| Compound | Case | Theory | Ionisation energy [eV] |
|---|---|---|---|
| HgBr2 | 2D slab | DFT (r2SCAN) | 7.32 |
| BiSbTe3 | 2D slab | PBE+rVV10L | 5.22 |